Simulation summary

[r2SCAN meta-GGA] Zn interstitial in a-Ni₆₀Nb₄₀, relaxed from the largest voids, mean over sites (remark: a learned potential made the glass): Bader charge of Zn at rest = -0.22 e, QTAIM atomic volume of Zn at the equilibrium position = 12.8 Å3, magnetic moment on Zn at its relaxed site = 0 μB, nearest-neighbor distance of Zn in the relaxed structure = 2.34 Å
[r2SCAN meta-GGA] Pd₂Si [#189], interstitial zinc (Znᵢ) diffusion: Bader atomic charge of zinc in the transition-state configuration = 0.32 e, μ(Zn) at the transition state = 0 μB, transition-state relaxation volume = 25.5 Å3, shortest Zn-Pd interatomic distance at the saddle point = 2.28 Å, shortest Zn-Si interatomic distance at the saddle point = 2.31 Å
[r2SCAN on r2SCAN+rVV10 geometries] hydroxyl-terminated wurtzite ZnO(0001) with bridging OH at a surface density of 5.6 nm⁻², surface Zn atom (bonded to 4 O, and to O of the adsorbate; 1.1 Å below the adsorbate-free surface's top heavy atom; one of 4 alike) beside reacted HCOOH (split into OH (on Zn) and CHO (on O and Zn)), coverage 0.92 per nm² (remark: the slab has an unscreened polarization field; other products may be lower): ground-state q_Bader(Zn) = 1.33 e, Zn Bader charge (core-hole state, incl. hole charge) = 1.91 e, range of initial-state Zn 2p3/2 core-level shifts among like atoms (max − min) = 0.15 eV
[r2SCAN meta-GGA] Ta [P42/mnm], Zn migration by the interstitial mechanism: Bader charge of Zn in the lowest-energy configuration = -0.97 e, m_Zn, lowest-energy state = 0 μB, ground-state relaxation volume = 17.0 Å3, shortest Zn-Ta distance in the lowest-energy state = 2.35 Å
[r2SCAN on r2SCAN+rVV10 geometries] bare TiN (100) substrate, Zn atom (in C2H5Zn; bonded to C, and to 2 Ti of the surface) of the adsorbed product of the step ZnEt2 → ZnEt* + Et*, coverage 0.86 per nm² (remark: the product may have lower forms): ground-state q_Bader(Zn) = 0.16 e, Zn Bader charge (core-hole state, incl. hole charge) = 0.44 e, screening electrons gained by the adsorbate with the core hole (Bader count, which overstates charge transfer) = 0.76
[r2SCAN meta-GGA] RhAl [#221], zinc dopant on a rhodium site: Zn Bader charge = -0.52 e, Zn magnetic moment = 0 μB, relaxation volume = 2.5 Å3, shortest Zn-Al interatomic distance = 2.61 Å, shortest Zn-Rh interatomic distance = 2.97 Å
[r2SCAN meta-GGA] MoN [Pnma], Zn migration by the interstitial mechanism, axes b < c < a: Bader atomic charge of zinc in the transition-state configuration = 0.38 e, μ(Zn) at the transition state = 0 μB, transition-state relaxation volume = 20.1 Å3, shortest Zn-N interatomic distance at the saddle point = 1.77 Å, shortest Zn-Mo interatomic distance at the saddle point = 2.25 Å